DFT results

gas-phase DEA pathway from Sc(NH₂)₃ to the fragment anion NH₂⁻ and its neutral counterpart Sc(NH₂)₂ | CCSD(T)//ωB97X-D3(BJ) (remark: not checked against measurements) | thermodynamic threshold (T = 0 K) 3.72 eV
reaction RhOBr₂(g) + e⁻ → RhBr₂⁺(g) + O(g) + 2e⁻ | B2GP-PLYP-D3(BJ)//ωB97X-D3(BJ) (remark: not checked against measurements; a ground state's spin is unsure; spin-contaminated) | thermodynamic threshold (T = 0 K) 13.70 eV
gas-phase dissociative electron attachment e⁻ + Pd(acac)2 → Pd(acac)⁻ + acac, acac: acetylacetonato | r²SCAN-D4//ωB97X-D3(BJ) (remark: not checked against measurements) | thermodynamic threshold (T = 0 K) 3.19 eV
appearance of I⁺ from gaseous InCl₂I under electron impact (co-products: InCl₂ + 2 e⁻) | r²SCAN-D4//ωB97X-D3(BJ) (remark: not checked against measurements) | thermodynamic threshold (T = 0 K) 12.94 eV
the gas-phase dissociative electron attachment e⁻ + PHF → PF + H⁻ | PBE0-D3(BJ)//ωB97X-D3(BJ) (remark: not checked against measurements) | thermodynamic threshold (T = 0 K) 2.42 eV
the gas-phase dissociative ionization e⁻ + CH2ClBr → CHClBr⁺ + H + 2 e⁻ | B2GP-PLYP-D3(BJ)//ωB97X-D3(BJ) (remark: this method's mean absolute error is over its lab check's limit) | thermodynamic threshold (T = 0 K) 12.13 eV
gas-phase ion-pair formation e⁻ + MePO3H2 → CH3P(O)OH⁺ + OH⁻ + e⁻, parent molecule: methylphosphonic acid | ωB97M-V//ωB97X-D3(BJ) (remark: not checked against measurements) | thermodynamic threshold (T = 0 K) 10.88 eV
reaction MoF₃Cl(g) + e⁻ → MoF₃⁺(g) + Cl(g) + 2e⁻ | PBE0-D3(BJ)//ωB97X-D3(BJ) (remark: not checked against measurements) | thermodynamic threshold (T = 0 K) 12.85 eV